C9H11NO4S [P21] by r2SCAN+rVV10 => V/N 9.4 Å³ per atom
orthorhombic Gd2TiO5 by r²SCAN => average partial charge on gadolinium by Bader partitioning 2.17 e, average partial charge on titanium by Bader partitioning 2.32 e, average partial charge on oxygen by Bader partitioning -1.33 e
Zr3ZnIn [P21/m] by r²SCAN => In quadrupolar coupling constant C_Q (absolute value) 159 MHz, position of the highest-frequency peak in the indium NQR spectrum 26.2 MHz
orthorhombic ZnGeN2 [Pna21] by r2SCAN shifted to the HSE06 gap => long-wavelength limit of the optical refractive index n_∞ 2.24, ε_∞ 5.01, RI at 589 nm 2.31, Δn (long-wavelength limit) 0.020, birefringence at 589 nm 0.023, reciprocal dispersive power 23; vs experiment: ZnGeN2 (Pna21): refractive index 2.34 (film, at 632.8 nm, in the basal plane, TM guided mode, assumed to be n_y)
CaTiMo(PO4)3 [R3c] by HSE06 => highest Mo on-site moment magnitude within atom-centered spheres 1.64 Bohr magnetons
C4H4CdCl2N6 [C2/c] by r2SCAN+rVV10 => bulk modulus K 18 GPa
Ti6MnGe2 [P-62m] by r²SCAN => magnetization 0.23 T, spin polarization at the Fermi level 33 %
BrF5 [Cmc21] by r2SCAN+rVV10 => number of electrons in occupied 4p states per Br atom 2.2, occupied Br 4p band center relative to the valence band maximum -6.80 eV, number of electrons in occupied 2p states per F atom 5.3, occupied F 2p band center relative to the valence band maximum -2.58 eV
Ni2Cu8Au [C2/m] by r²SCAN => average partial charge on nickel by Bader partitioning -0.06 e, average partial charge on copper by Bader partitioning 0.09 e, average partial charge on gold by Bader partitioning -0.57 e
YbCu4Ga8 [I4/mmm] by r²SCAN => Re(ε) at 633 nm -19, ε″(633 nm) 38
Ag2MnF5 [C2/c] by r2SCAN+U => distance to the convex hull 0.0 meV atom⁻¹, volumetric mass density 5.47 g/cm3
YNiAl4 [Cmcm] by r²SCAN => elastic tensor component C44 57.3 GPa, elastic tensor component C55 89.1 GPa, elastic tensor component C66 74.1 GPa
Mo2Rh4Pt3 [C2/m] by r²SCAN => Re(ε) at 633 nm -17, ε″(633 nm) 43
IrAg2Sn8 [P-1] by r²SCAN => N(E_F) 0.40 per eV per atom
MnFeIrAl [F-43m] by r²SCAN => Mn 3d partial density of states at the Fermi level per eV per Mn atom 0.33, Fe 3d partial density of states at the Fermi level per eV per Fe atom 0.65, Ir 5d partial density of states at the Fermi level per eV per Ir atom 0.35, Al 3p partial density of states at the Fermi level per eV per Al atom 0.23
PtSi4P4 [P1] by r²SCAN => average partial charge on platinum by Bader partitioning -1.06 e, average partial charge on silicon by Bader partitioning 1.75 e, average partial charge on phosphorus by Bader partitioning -1.49 e